MACE-MPA-0 (machine-learned potential) gives SnAu2Sc (No. 166) a formation energy of -0.57 eV/atom.